With r²SCAN + T-matrix and Boltzmann transport, we obtain for boron in an interstitial position (B_{i}) in C (space group Fd-3m, cubic) (1×10²⁰ cm⁻³ of defects in the +1 charge state, neglecting phonon-carrier scattering) (remark: this method missed its lab check on dopants that give free carriers) a mean phonon-defect scattering rate τ⁻¹ at a frequency of 4 THz of 3.8 ns⁻¹, a mean phonon-defect scattering rate τ⁻¹ at a frequency of 6 THz of 39 ns⁻¹, a mean phonon-defect scattering rate τ⁻¹ at a frequency of 8 THz of 270 ns⁻¹, a mean phonon-defect scattering rate τ⁻¹ at a frequency of 12 THz of 230 ns⁻¹, a mean phonon-defect scattering rate τ⁻¹ at a frequency of 16 THz of 180 ns⁻¹ and a mean phonon-defect scattering rate τ⁻¹ at a frequency of 24 THz of 110 ns⁻¹.

With PBEsol (partly with r²SCAN force constants) + T-matrix and Boltzmann transport, we obtain for cadmium at the zinc position (Cd_{Zn}) in zincite (ZnO) (defect conc. 1E20/cm³, charge 0) (remark: the same calculation in r2SCAN missed its lab check) a mean phonon-defect scattering rate τ⁻¹ at a frequency of 1.5 THz of 5.8 ns⁻¹, a mean phonon-defect scattering rate τ⁻¹ at a frequency of 2 THz of 79 ns⁻¹, a mean phonon-defect scattering rate τ⁻¹ at a frequency of 3 THz of 31 ns⁻¹ and a mean phonon-defect scattering rate τ⁻¹ at a frequency of 4 THz of 24 ns⁻¹.

With HSE06 (partly with r²SCAN force constants) + T-matrix and Boltzmann transport, we obtain for phosphorus at the indium position (P_{In}) in ZnInGaO4 (space group R3m, rhombohedral) (ordered structure, +2 charge state, defect concentration 1×10²⁰ cm⁻³, electron-phonon scattering neglected) (remark: the same calculation in r2SCAN missed its lab check on dopants that give free carriers; the defect's scattering is probably a little low; the real, disordered material conducts heat much less well) a mean phonon-defect scattering rate τ⁻¹ at a frequency of 0.5 THz of 0.036 ns⁻¹, a mean phonon-defect scattering rate τ⁻¹ at a frequency of 1 THz of 0.59 ns⁻¹, a mean phonon-defect scattering rate τ⁻¹ at a frequency of 1.5 THz of 3.4 ns⁻¹, a mean phonon-defect scattering rate τ⁻¹ at a frequency of 2 THz of 15 ns⁻¹, a mean phonon-defect scattering rate τ⁻¹ at a frequency of 3 THz of 94 ns⁻¹ and a mean phonon-defect scattering rate τ⁻¹ at a frequency of 4 THz of 110 ns⁻¹.

With HSE06 (partly with r²SCAN force constants) + T-matrix and Boltzmann transport, we obtain for tantalum at the silicon position (Ta_{Si}) in zinc-blende Ge0.5Si0.5 (space group F-43m, cubic) (1×10²⁰ cm⁻³ of off-center tantalum in the +1 charge state, interstitial-like with an adjacent vacancy, ordered host model, no scattering by free electrons or holes) (remark: the same calculation in r2SCAN missed its lab check on dopants that give free carriers; from a small supercell, whose images affect the defect strongly; the real, disordered material conducts heat much less well) a mean phonon-defect scattering rate τ⁻¹ at a frequency of 0.5 THz of 0.078 ns⁻¹, a mean phonon-defect scattering rate τ⁻¹ at a frequency of 1 THz of 1.6 ns⁻¹, a mean phonon-defect scattering rate τ⁻¹ at a frequency of 1.5 THz of 14 ns⁻¹, a mean phonon-defect scattering rate τ⁻¹ at a frequency of 2 THz of 120 ns⁻¹, a mean phonon-defect scattering rate τ⁻¹ at a frequency of 3 THz of 150 ns⁻¹ and a mean phonon-defect scattering rate τ⁻¹ at a frequency of 4 THz of 180 ns⁻¹.

With PBEsol (partly with r²SCAN force constants) + T-matrix and Boltzmann transport, we obtain for carbon-site erbium in 3C-SiC (space group F-43m) (q = +3, Er relaxed into a vacancy–Er_i-like complex, phonon–electron scattering omitted, n_def = 1 × 10^20 cm^-3) (remark: the same calculation in r2SCAN missed its lab check on dopants that give free carriers; the defect's scattering is probably a little low; from a small supercell, whose images affect the defect strongly) a mean phonon-defect scattering rate τ⁻¹ at a frequency of 2 THz of 130 ns⁻¹, a mean phonon-defect scattering rate τ⁻¹ at a frequency of 3 THz of 72 ns⁻¹, a mean phonon-defect scattering rate τ⁻¹ at a frequency of 4 THz of 220 ns⁻¹, a mean phonon-defect scattering rate τ⁻¹ at a frequency of 6 THz of 110 ns⁻¹, a mean phonon-defect scattering rate τ⁻¹ at a frequency of 8 THz of 200 ns⁻¹ and a mean phonon-defect scattering rate τ⁻¹ at a frequency of 12 THz of 190 ns⁻¹.

With PBEsol (partly with r²SCAN force constants) + T-matrix and Boltzmann transport, we obtain for Ti on Ga's site in β-Ga2O3 (space group C2/m) (octahedral Ga site, charge +1, no free-carrier scattering, 1e20 defects/cm³) (remark: the same calculation in r2SCAN missed its lab check on dopants that give free carriers; the defect's scattering is probably a little low; the change in the bonds probably reaches beyond the atoms calculated; the longest shear waves are probably too slow) a mean phonon-defect scattering rate τ⁻¹ at a frequency of 1 THz of 0.080 ns⁻¹.

Calculations on germanium at the silicon position (Ge_{Si}) in beta-Si3N4 (charge state -2, off-site Ge (interstitial–vacancy-like), free-carrier scattering neglected, defect concentration 1×10²⁰ cm⁻³) with HSE06 (partly with r²SCAN force constants) + T-matrix and Boltzmann transport (remark: the same calculation in r2SCAN missed its lab check on dopants that give free carriers; the defect's scattering is probably a little low; this method makes the pure crystal's conductivity far too high) yield a mean phonon-defect scattering rate τ⁻¹ at a frequency of 2 THz of 1.2 ns⁻¹, a mean phonon-defect scattering rate τ⁻¹ at a frequency of 3 THz of 13 ns⁻¹, a mean phonon-defect scattering rate τ⁻¹ at a frequency of 4 THz of 170 ns⁻¹, a mean phonon-defect scattering rate τ⁻¹ at a frequency of 6 THz of 140 ns⁻¹, a mean phonon-defect scattering rate τ⁻¹ at a frequency of 8 THz of 180 ns⁻¹ and a mean phonon-defect scattering rate τ⁻¹ at a frequency of 12 THz of 150 ns⁻¹.

Calculations on a substitutional magnesium dopant (Mg_{Ge}) in α-Ge (1×10²⁰ cm⁻³ of defects in the -2 charge state, neglecting phonon-carrier scattering) with PBEsol (partly with r²SCAN force constants) + T-matrix and Boltzmann transport (remark: the same calculation in r2SCAN missed its lab check on dopants that give free carriers; the host's gap nearly or wholly closes in this functional; sensitive to a small gap between the defect's levels) yield a mean phonon-defect scattering rate τ⁻¹ at a frequency of 0.5 THz of 0.17 ns⁻¹, a mean phonon-defect scattering rate τ⁻¹ at a frequency of 1 THz of 4.2 ns⁻¹, a mean phonon-defect scattering rate τ⁻¹ at a frequency of 1.5 THz of 110 ns⁻¹, a mean phonon-defect scattering rate τ⁻¹ at a frequency of 2 THz of 110 ns⁻¹, a mean phonon-defect scattering rate τ⁻¹ at a frequency of 3 THz of 58 ns⁻¹ and a mean phonon-defect scattering rate τ⁻¹ at a frequency of 4 THz of 6.5 ns⁻¹.

Calculations on C on O's site in α-Al2O3 (space group R-3c) (charge -2, no free-carrier scattering, 1e20 defects/cm³) with HSE06 (partly with r²SCAN force constants) + T-matrix and Boltzmann transport (remark: the same calculation in r2SCAN missed its lab check on dopants that give free carriers; the defect's scattering is probably a little low; the change in the bonds probably reaches beyond the atoms calculated) yield a mean phonon-defect scattering rate τ⁻¹ at a frequency of 2 THz of 0.46 ns⁻¹, a mean phonon-defect scattering rate τ⁻¹ at a frequency of 3 THz of 2.3 ns⁻¹, a mean phonon-defect scattering rate τ⁻¹ at a frequency of 4 THz of 8.2 ns⁻¹, a mean phonon-defect scattering rate τ⁻¹ at a frequency of 6 THz of 120 ns⁻¹, a mean phonon-defect scattering rate τ⁻¹ at a frequency of 8 THz of 140 ns⁻¹ and a mean phonon-defect scattering rate τ⁻¹ at a frequency of 12 THz of 170 ns⁻¹.

With r²SCAN + T-matrix and Boltzmann transport, we obtain for molybdenum at the indium position (Mo_{In}) in zinc-blende InP (space group F-43m, cubic) (charge state +1, 2 unpaired electrons, free-carrier scattering neglected, defect concentration 1 × 10²⁰ cm⁻³) (remark: this method missed its lab check on dopants that give free carriers; the defect's scattering is probably a little low; leaves out scattering by the defect's spin or reorientation) a mean phonon-defect scattering rate τ⁻¹ at a frequency of 0.5 THz of 0.011 ns⁻¹, a mean phonon-defect scattering rate τ⁻¹ at a frequency of 1 THz of 0.42 ns⁻¹, a mean phonon-defect scattering rate τ⁻¹ at a frequency of 1.5 THz of 5.9 ns⁻¹, a mean phonon-defect scattering rate τ⁻¹ at a frequency of 2 THz of 28 ns⁻¹ and a mean phonon-defect scattering rate τ⁻¹ at a frequency of 3 THz of 53 ns⁻¹.

With PBEsol (partly with r²SCAN force constants) + T-matrix and Boltzmann transport, we obtain for hydrogen in an interstitial position (H_{i}) in ZB InAs (1×10²⁰ cm⁻³ of defects in the +1 charge state, neglecting phonon-carrier scattering) (remark: the same calculation in r2SCAN missed its lab check on dopants that give free carriers; the defect's scattering is probably a little low; the host's gap nearly or wholly closes in this functional; rough, as an atom is too loosely held to be harmonic) a mean phonon-defect scattering rate τ⁻¹ at a frequency of 0.5 THz of 0.74 ns⁻¹, a mean phonon-defect scattering rate τ⁻¹ at a frequency of 1 THz of 90 ns⁻¹, a mean phonon-defect scattering rate τ⁻¹ at a frequency of 1.5 THz of 39 ns⁻¹ and a mean phonon-defect scattering rate τ⁻¹ at a frequency of 2 THz of 34 ns⁻¹.

Calculations on V on Al's site in wurtzite AlN (space group P63mc) (charge +2, no free-carrier scattering, 1e20 defects/cm³) with r²SCAN + T-matrix and Boltzmann transport (remark: this method missed its lab check on dopants that give free carriers; the defect's scattering is probably a little low) yield a mean phonon-defect scattering rate τ⁻¹ at a frequency of 2 THz of 0.26 ns⁻¹, a mean phonon-defect scattering rate τ⁻¹ at a frequency of 3 THz of 1.4 ns⁻¹, a mean phonon-defect scattering rate τ⁻¹ at a frequency of 4 THz of 4.8 ns⁻¹, a mean phonon-defect scattering rate τ⁻¹ at a frequency of 6 THz of 39 ns⁻¹, a mean phonon-defect scattering rate τ⁻¹ at a frequency of 8 THz of 72 ns⁻¹ and a mean phonon-defect scattering rate τ⁻¹ at a frequency of 12 THz of 110 ns⁻¹.

Calculations on Ta on In's site in bixbyite In2O3 (space group Ia-3) (C2-symmetric In site, charge +2, no free-carrier scattering, 1e20 defects/cm³) with r²SCAN + T-matrix and Boltzmann transport (remark: this method missed its lab check on dopants that give free carriers; the defect's scattering is probably a little low) yield a mean phonon-defect scattering rate τ⁻¹ at a frequency of 0.5 THz of 0.021 ns⁻¹, a mean phonon-defect scattering rate τ⁻¹ at a frequency of 1 THz of 0.35 ns⁻¹, a mean phonon-defect scattering rate τ⁻¹ at a frequency of 1.5 THz of 2.0 ns⁻¹, a mean phonon-defect scattering rate τ⁻¹ at a frequency of 2 THz of 8.2 ns⁻¹, a mean phonon-defect scattering rate τ⁻¹ at a frequency of 3 THz of 50 ns⁻¹ and a mean phonon-defect scattering rate τ⁻¹ at a frequency of 4 THz of 58 ns⁻¹.

Calculations on silicon at the aluminum position (Si_{Al}) in zinc-blende AlSb (1×10²⁰ cm⁻³ of defects in the +1 charge state, neglecting phonon-carrier scattering) with HSE06 (partly with r²SCAN force constants) + T-matrix and Boltzmann transport (remark: the same calculation in r2SCAN missed its lab check on dopants that give free carriers; the defect's scattering is probably a little low) yield a mean phonon-defect scattering rate τ⁻¹ at a frequency of 0.5 THz of 0.0043 ns⁻¹, a mean phonon-defect scattering rate τ⁻¹ at a frequency of 1 THz of 0.097 ns⁻¹, a mean phonon-defect scattering rate τ⁻¹ at a frequency of 1.5 THz of 1.4 ns⁻¹, a mean phonon-defect scattering rate τ⁻¹ at a frequency of 2 THz of 11 ns⁻¹ and a mean phonon-defect scattering rate τ⁻¹ at a frequency of 3 THz of 18 ns⁻¹.

Calculations on iron in an interstitial position (Fe_{i}) in Si-I (charge state +1, 3 unpaired electrons, free-carrier scattering neglected, defect concentration 1 × 10²⁰ cm⁻³) with r²SCAN + T-matrix and Boltzmann transport (remark: this method missed its lab check on dopants that give free carriers; leaves out scattering by the defect's spin or reorientation; rough, as its electronic state depends on the k-points) yield a mean phonon-defect scattering rate τ⁻¹ at a frequency of 1 THz of 0.14 ns⁻¹, a mean phonon-defect scattering rate τ⁻¹ at a frequency of 1.5 THz of 0.93 ns⁻¹, a mean phonon-defect scattering rate τ⁻¹ at a frequency of 2 THz of 5.6 ns⁻¹, a mean phonon-defect scattering rate τ⁻¹ at a frequency of 3 THz of 68 ns⁻¹, a mean phonon-defect scattering rate τ⁻¹ at a frequency of 4 THz of 78 ns⁻¹ and a mean phonon-defect scattering rate τ⁻¹ at a frequency of 6 THz of 91 ns⁻¹.

With PBEsol (partly with r²SCAN force constants) + T-matrix and Boltzmann transport, we obtain for boron at the aluminum position (B_{Al}) in B3 AlAs (defect conc. 1E20/cm³, charge 0) (remark: the same calculation in r2SCAN missed its lab check) a mean phonon-defect scattering rate τ⁻¹ at a frequency of 0.5 THz of 0.011 ns⁻¹, a mean phonon-defect scattering rate τ⁻¹ at a frequency of 1 THz of 0.22 ns⁻¹, a mean phonon-defect scattering rate τ⁻¹ at a frequency of 1.5 THz of 1.7 ns⁻¹, a mean phonon-defect scattering rate τ⁻¹ at a frequency of 2 THz of 11 ns⁻¹, a mean phonon-defect scattering rate τ⁻¹ at a frequency of 3 THz of 80 ns⁻¹ and a mean phonon-defect scattering rate τ⁻¹ at a frequency of 4 THz of 89 ns⁻¹.

With r²SCAN + T-matrix and Boltzmann transport, we obtain for arsenic in an interstitial position (As_{i}) in cubic BP (1×10²⁰ cm⁻³ of defects in the -1 charge state, neglecting phonon-carrier scattering) (remark: this method missed its lab check on dopants that give free carriers) a mean phonon-defect scattering rate τ⁻¹ at a frequency of 1.5 THz of 0.36 ns⁻¹, a mean phonon-defect scattering rate τ⁻¹ at a frequency of 2 THz of 1.4 ns⁻¹, a mean phonon-defect scattering rate τ⁻¹ at a frequency of 3 THz of 14 ns⁻¹, a mean phonon-defect scattering rate τ⁻¹ at a frequency of 4 THz of 290 ns⁻¹, a mean phonon-defect scattering rate τ⁻¹ at a frequency of 6 THz of 170 ns⁻¹ and a mean phonon-defect scattering rate τ⁻¹ at a frequency of 8 THz of 160 ns⁻¹.

Calculations on hydrogen in an interstitial position (H_{i}) in wurtzite GaN (space group P63mc, hexagonal) (1×10²⁰ cm⁻³ of defects in the +1 charge state, neglecting phonon-carrier scattering) with r²SCAN + T-matrix and Boltzmann transport (remark: this method missed its lab check on dopants that give free carriers; the defect's scattering is probably a little low; rough, as an atom is too loosely held to be harmonic) yield a mean phonon-defect scattering rate τ⁻¹ at a frequency of 1 THz of 0.56 ns⁻¹, a mean phonon-defect scattering rate τ⁻¹ at a frequency of 1.5 THz of 4.2 ns⁻¹, a mean phonon-defect scattering rate τ⁻¹ at a frequency of 2 THz of 27 ns⁻¹, a mean phonon-defect scattering rate τ⁻¹ at a frequency of 3 THz of 170 ns⁻¹, a mean phonon-defect scattering rate τ⁻¹ at a frequency of 4 THz of 64 ns⁻¹ and a mean phonon-defect scattering rate τ⁻¹ at a frequency of 6 THz of 55 ns⁻¹.

With PBEsol (partly with r²SCAN force constants) + T-matrix and Boltzmann transport, we obtain for La on Hf's site in monoclinic HfO2 (space group P21/c) (charge -1, no free-carrier scattering, 1e20 defects/cm³) (remark: the same calculation in r2SCAN missed its lab check on dopants that give free carriers; the defect's scattering is probably a little low; the host's anharmonic force constants fit less well than usual) a mean phonon-defect scattering rate τ⁻¹ at a frequency of 1.5 THz of 4.4 ns⁻¹, a mean phonon-defect scattering rate τ⁻¹ at a frequency of 2 THz of 17 ns⁻¹, a mean phonon-defect scattering rate τ⁻¹ at a frequency of 3 THz of 45 ns⁻¹, a mean phonon-defect scattering rate τ⁻¹ at a frequency of 4 THz of 56 ns⁻¹, a mean phonon-defect scattering rate τ⁻¹ at a frequency of 6 THz of 67 ns⁻¹ and a mean phonon-defect scattering rate τ⁻¹ at a frequency of 8 THz of 100 ns⁻¹.

With r²SCAN + T-matrix and Boltzmann transport, we obtain for tin at the indium position (Sn_{In}) in w-InN (1×10²⁰ cm⁻³ of defects in the +1 charge state, neglecting phonon-carrier scattering) (remark: this method missed its lab check on dopants that give free carriers; the defect's scattering is probably a little low) a mean phonon-defect scattering rate τ⁻¹ at a frequency of 0.5 THz of 0.0034 ns⁻¹, a mean phonon-defect scattering rate τ⁻¹ at a frequency of 1 THz of 0.052 ns⁻¹, a mean phonon-defect scattering rate τ⁻¹ at a frequency of 1.5 THz of 0.25 ns⁻¹, a mean phonon-defect scattering rate τ⁻¹ at a frequency of 2 THz of 0.83 ns⁻¹, a mean phonon-defect scattering rate τ⁻¹ at a frequency of 3 THz of 6.9 ns⁻¹ and a mean phonon-defect scattering rate τ⁻¹ at a frequency of 4 THz of 8.8 ns⁻¹.

Calculations on carbon at the gallium position (C_{Ga}) in ZB GaAs (1×10²⁰ cm⁻³ of defects in the +1 charge state, neglecting phonon-carrier scattering) with HSE06 (partly with r²SCAN force constants) + T-matrix and Boltzmann transport (remark: the same calculation in r2SCAN missed its lab check on dopants that give free carriers; the defect's scattering is probably a little low) yield a mean phonon-defect scattering rate τ⁻¹ at a frequency of 0.5 THz of 0.013 ns⁻¹, a mean phonon-defect scattering rate τ⁻¹ at a frequency of 1 THz of 0.26 ns⁻¹, a mean phonon-defect scattering rate τ⁻¹ at a frequency of 1.5 THz of 2.3 ns⁻¹, a mean phonon-defect scattering rate τ⁻¹ at a frequency of 2 THz of 19 ns⁻¹, a mean phonon-defect scattering rate τ⁻¹ at a frequency of 3 THz of 73 ns⁻¹ and a mean phonon-defect scattering rate τ⁻¹ at a frequency of 4 THz of 63 ns⁻¹.

Calculations on nitrogen in an interstitial position (N_{i}) in cubic BAs (space group F-43m, cubic) (1×10²⁰ cm⁻³ of defects in the +1 charge state, neglecting phonon-carrier scattering) with HSE06 (partly with r²SCAN force constants) + T-matrix and Boltzmann transport (remark: the same calculation in r2SCAN missed its lab check on dopants that give free carriers; from a small supercell, whose images affect the defect strongly; rough, as an atom is too loosely held to be harmonic) yield a mean phonon-defect scattering rate τ⁻¹ at a frequency of 1.5 THz of 0.71 ns⁻¹, a mean phonon-defect scattering rate τ⁻¹ at a frequency of 2 THz of 2.9 ns⁻¹, a mean phonon-defect scattering rate τ⁻¹ at a frequency of 3 THz of 94 ns⁻¹, a mean phonon-defect scattering rate τ⁻¹ at a frequency of 4 THz of 100 ns⁻¹, a mean phonon-defect scattering rate τ⁻¹ at a frequency of 6 THz of 54 ns⁻¹ and a mean phonon-defect scattering rate τ⁻¹ at a frequency of 8 THz of 50 ns⁻¹.

With r²SCAN + T-matrix and Boltzmann transport, we obtain for As on B's site in BN (space group F-43m) (neutral, 1e20 defects/cm³) (remark: this method missed its lab check) a mean phonon-defect scattering rate τ⁻¹ at a frequency of 3 THz of 1.3 ns⁻¹, a mean phonon-defect scattering rate τ⁻¹ at a frequency of 4 THz of 5.7 ns⁻¹, a mean phonon-defect scattering rate τ⁻¹ at a frequency of 6 THz of 200 ns⁻¹, a mean phonon-defect scattering rate τ⁻¹ at a frequency of 8 THz of 350 ns⁻¹, a mean phonon-defect scattering rate τ⁻¹ at a frequency of 12 THz of 250 ns⁻¹ and a mean phonon-defect scattering rate τ⁻¹ at a frequency of 16 THz of 170 ns⁻¹.

Calculations on nickel at the tin position (Ni_{Sn}) in rutile SnO2 (space group P42/mnm, tetragonal) (defect conc. 1E20/cm³, charge 0) with HSE06 (partly with r²SCAN force constants) + T-matrix and Boltzmann transport (remark: the same calculation in r2SCAN missed its lab check) yield a mean phonon-defect scattering rate τ⁻¹ at a frequency of 1.5 THz of 0.56 ns⁻¹, a mean phonon-defect scattering rate τ⁻¹ at a frequency of 2 THz of 1.8 ns⁻¹, a mean phonon-defect scattering rate τ⁻¹ at a frequency of 3 THz of 18 ns⁻¹, a mean phonon-defect scattering rate τ⁻¹ at a frequency of 4 THz of 52 ns⁻¹, a mean phonon-defect scattering rate τ⁻¹ at a frequency of 6 THz of 82 ns⁻¹ and a mean phonon-defect scattering rate τ⁻¹ at a frequency of 8 THz of 78 ns⁻¹.